crystal & space group & method & remark & ω$_{max}$(Γ) [1/cm] \\
\hline
Sc$_{2}$HfInC & P4/mmm & PET-OMAD-S (machine-learned potential) & without LO-TO splitting & 529 \\